Calculated properties

r2SCAN+U gives CoCaP₂O₇ [P1̄, triclinic] (T/K = 600) a 50% thermal conductivity accumulation frequency of 92 cm-1 and a 90% thermal conductivity accumulation frequency of 752 cm-1.
r²SCAN gives fluorite-type Al₂Pt (T/K = 600) a 50% thermal conductivity accumulation frequency of 76 cm-1 and a 90% thermal conductivity accumulation frequency of 253 cm-1.